DFT results

crystal; space group; system; functional; remark; result
bare Co(0001); -; Al atom (bonded to C and Cl, and to 3 Co of the surface) of intact adsorbed AlMe2Cl, coverage 1.19 per nm²; r2SCAN+rVV10; "partly dissociated, with a bond stretched by over 18%; at best metastable, as a reacted form is lower"; "bond length Al-C 1.94 Å; bond length Al-Cl 2.38 Å; shortest bond length Al-Co (to the surface) 2.38 Å; longest bond length Al-Co (to the surface) 2.51 Å; height above the adsorbate-free surface's top heavy atom 2.0 Å"
beta-trisilicon tetranitride; -; silicon-on-nitrogen antisite defect complexed with a silicon-on-nitrogen antisite defect (Si_N–Si_N), charge -1, spin 1/2, on the N site with 3 Si at a mean 1.73 Å and the N site with 3 Si at a mean 1.73 Å, about C1 symmetry, nucleus: Si with 4 N at 1.70 to 1.77 Å, 2.99 Å from the atom with the most spin; HSE06 hybrid DFT; "this charge is never the stable one; the isotropic part lacks core polarization"; "isotropic ²⁹Si hyperfine coupling a -48.3 MHz; axial ²⁹Si hyperfine coupling b (A∥ = a + 2b) -2.76 MHz"
a free-standing (101) film of 6 cation layers cut from tetragonal (P42/nmc) ZrO2; -; indexed on a 3.6 × 3.6 × 5.2 Å cell, bare, doped with 2 In for Zr and 1 O vacancy per 45 Å² cell, dopants in the second cation layer; LDA on r2SCAN+rVV10 geometries; not checked against measurements; "solution energy (taking up bixbyite In2O3 and giving off monoclinic ZrO2) 0.363 eV per In; change on doping in the vacuum-level step (face near the dopants minus far face) -0.83 eV"
a bilayer of BiTeI (I-Bi-Te from the bottom) on BiTeI (Te-Bi-I from the bottom) midway between AbC AcB and AbC BaC stacking; -; sites lettered from the bottom, anions in capitals; HSE06-D3(BJ) on r2SCAN+rVV10 geometries; "not checked against measurements; sensitive to the layer spacing, which this method didn't relax"; energy relative to AbC AcB stacking 25.60 meV per unit cell
pristine Ir(111); -; "band of the skeletal bend at N bonded to two C and two Ir (mixed with the antisymmetric Ir-N stretch of N bonded to two C and two Ir; skeletal bend at Ir bonded to 9 Ir and N; the lower in wavenumber of 2 such; one mode per cell) at the reacting site after the step SiMe3* → SiMe2* + Me* (earlier: SiMe3(NMe2) dissociates at its bond to NMe2), 1.0 nm² supercell"; rev-vdW-DF2; "not checked against measurements; the product may have lower forms"; infrared intensity (per cell, field normal to the surface) 0.0 km/mol
formation of CdBr(OH)(H2O)2 and SeH2 from HBr and Cd(OH)(SeH)(H2O)2 in aqueous solution; -; un-ionized molecules at 1 M in pure water, without explicit solvation; ωB97M-V/C-PCM//B3LYP-D4; checked against only a few measurements; Gibbs energy of reaction at 25 °C -44.1 kJ/mol
Zr2Si; I4/mcm; randomly placed Zr vacancies, 6.2 per 100 lattice sites, or 9% of the Zr sites, begun with parallel moments; LDA on PBEsol geometries; "from only one cell; not fully relaxed; relaxed without spin"; "mean size of an atom's magnetic moment 0.00 μB; largest size of an atom's magnetic moment 0.00 μB"
Al(CH3)3/Rh(100); -; -; detailed balance with unit sticking on r2SCAN+rVV10//rev-vdW-DF2; the same calculation in rev-vdW-DF2 missed its lab check on binding energies; "log10 of the desorption rate constant in s⁻¹ (200 °C) -10.6; log10 of the desorption rate constant in s⁻¹ (300 °C) -5.5; log10 of the desorption rate constant in s⁻¹ (400 °C) -1.9"
tetragonal ruthenia; P4_2/mnm, No. 136; nitrogen trapped by the ruthenium vacancy, 1 O adjacent to N, one O atom relocated from its regular position to one of the Ru sites; r2SCAN meta-GGA; "not checked against measurements; run without spin, though r2SCAN would give the crystal moments"; "binding energy of interstitial N to the vacancy (positive if they attract, without zero-point energy) 2.75 eV; binding energy of interstitial N to the vacancy (positive if they attract, with zero-point energy) 2.72 eV"
Al on Si's site with added H near the interface of nitrided SiO2 on the polar faces of 4H-SiC; -; 0.5 Å into the 4H-SiC from interface 1, the Si face, (0001), of 4H-SiC against nitrided SiO2; HSE06 hybrid DFT; one site in one model; net spin moment (charge state -2) 0.00 μB
ferroelectric Pca21-phase ZrO2 with uncompensated V_O (1.56% of O sites); -; (001) film at -2% biaxial strain, Zr32O63 cell, lowest unconstrained path found for polarization reversal in 32 formula units; DFT-LDA; "not checked against measurements; the path passes a structure below both polar states; a path that begins at a vacancy wasn't tried"; switching barrier 28.9 meV per formula unit
Ir_i in amorphous Hf2Si2O5N2; -; q = -1, average of the lowest-energy sites of the cells; r2SCAN meta-GGA; "this method missed its lab check; a learned potential made the glass"; distance from Ir to its nearest atom 2.03 Å
MoO2I2(a) → MoOI2(a) + O(a) on the Mo(321) surface with a preadsorbed boron density of 16.2 atoms/nm²; -; 1.11 nm² surface supercell; harmonic transition-state theory on rev-vdW-DF2; "this method missed its lab check on clean surfaces' barriers; it may split as it lands; the saddle has no imaginary mode on a rigid slab; the surface itself rearranges; the search may have missed a lower arrangement of the layer; may be too fast, as any rise to the separated fragments isn't counted"; "log10 of the forward rate constant in s⁻¹ (200 °C) 2.7; log10 of the forward rate constant in s⁻¹ (300 °C) 4.4; log10 of the forward rate constant in s⁻¹ (400 °C) 5.6"
amorphous InGaZnO4 (a-InGaZnO4); -; "In atom (bonded to 6 O; 3.71 Å from the defect) at an O vacancy with one H 2.3 Å away (charge +1; as H on metal; the missing O was bonded to 1 In, 1 Ga and 2 Zn; the metals nearest to the vacant site are Ga at 2.0 Å, Zn at 2.2 Å, Zn at 2.4 Å, In at 3.0 Å and Ga at 3.1 Å)"; LAK on r2SCAN geometries; "such values missed their lab check, which had only other elements; a learned potential made the glass"; quadrupole coupling C_Q of ¹¹⁵In -152 MHz
4H-carborundum; -; substitutional phosphorus on the silicon site complexed with substitutional scandium on the silicon site (P_Si–Sc_Si), 4H polytype, charge +1, spin 1/2, on the quasi-cubic site of Si and the quasi-cubic site of Si, about C1 symmetry, nucleus: C with 4 Si at 1.88 to 1.90 Å, 2.8 Å from the atom with the most spin; HSE06 hybrid DFT; -; "principal ¹³C hyperfine value (smallest in size) 2.62 MHz; principal ¹³C hyperfine value (middle in size) 2.76 MHz; principal ¹³C hyperfine value (largest in size) 28.5 MHz; core-polarization part of the isotropic ¹³C hyperfine coupling -9.48 MHz"
amorphous ternary oxide containing indium and gallium in a mole ratio of 3 to 1; -; O atom (bonded to 3 In and 1 Ga at 1.85 to 2.52 Å), undefected host, quenched structure no. 7; LAK on r2SCAN geometries; "such values missed their lab check; a learned potential made the glass; the sign means little, as η is near 1"; quadrupole coupling C_Q of ¹⁷O 3.03 MHz
gas-phase dissociative ionization e⁻ + AsMe2(OiPr) → AsMe2 + OiPr⁺ (rearranged) + 2 e⁻; -; -; r2SCAN-D4//ωB97X-D3(BJ); not checked against measurements; thermochemical threshold energy at 0 K 8.60 eV
gas-phase dissociation MnCp(CO)2(NH3)⁺ → MnCp(CO)(NH3) + CO⁺; -; -; ωB97M-V//ωB97X-D3(BJ); "not checked against measurements; the double hybrid and the other functionals disagree; a ground state's spin is unsure"; dissociation energy at 0 K 9.54 eV
hafnon (hafnium(IV) silicate); -; substitutional fluorine on the oxygen site complexed with substitutional yttrium on the hafnium site (F_O–Y_Hf), charge +1, spin 1/2, about Cs symmetry, nucleus: O with 1 Si at 1.61 Å, 1 Y at 2.20 Å and 1 Hf at 2.23 Å, 2.98 Å from the atom with the most spin, mean of 2 alike; DD-PBE0 on HSE06 geometries; -; "isotropic ¹⁷O hyperfine coupling a -3.42 MHz; axial ¹⁷O hyperfine coupling b (A∥ = a + 2b) -4.46 MHz; net spin on the atom (in its Voronoi cell) 0.024 electrons"
shorted FeCAP made of (001)-oriented Pca21 Hf0.5Zr0.5O2 and (111)-oriented, titanium-terminated TiN electrodes; -; 8 cation planes thick, ordered alloy, rock-salt TiN strained to fit the film, abrupt single-domain model, polarization counted from cubic fluorite, with Nb in place of all the outermost cations and 1/2 O added for each outermost cation at its top interface; TASK on r2SCAN+rVV10 geometries; "not checked against measurements; such voltages were far off in lab checks, mostly with the wrong sign"; built-in voltage (top electron barrier minus bottom, at zero displacement field) 1.02 V
germanium and tin co-doped tetragonal-phase ZrO2 (P42/nmc), at 6.25% and 6.25% of cation sites, respectively; -; no applied stress, one SQS realization with cell contents Zr28Ge2Sn2O64; HSE06 hybrid DFT; "not checked against measurements; the tetragonal cell is distorted, and is tetragonal only on average; the cell is held, and may deform if free"; mean optical permittivity 4.58
Σ7 (321) symmetric tilt boundary about [-111] in CsCl-type RuAl with nickel in place of ruthenium; -; solute coverage 1.0 atoms/nm²; r2SCAN meta-GGA; -; "shortest Ni-Al distance 2.41 Å; shortest Ni-Ru distance 2.74 Å; Bader charge of the Ni solute -1.66 e; expansion normal to the boundary, relative to the clean one -0.05 Å"
amorphous mixed oxide of indium, gallium and zinc in the atomic proportions 1:4:1; -; "Ga atom (bonded to 6 O; 3.63 Å from the defect) at interstitial H (charge +1; as a hydroxyl; nearest metals Ga at 2.3 Å, Zn at 2.4 Å, Zn at 2.4 Å, Ga at 2.7 Å and Ga at 3.0 Å)"; HSE06 on r2SCAN geometries; "such values missed their lab check; a learned potential made the glass"; quadrupole coupling C_Q of ⁷¹Ga 8.6 MHz
hexagonal vanadium aluminium carbide; P6_3/mmc, No. 194; sodium diffusion by exchange with a vacancy, Al-site substitutional–vacancy pair, vacancy also on the Al site; optB86b-vdW on r2SCAN geometries; the same calculation in r2SCAN missed its lab check; activation energy of diffusion at a fixed vacancy concentration 0.85 eV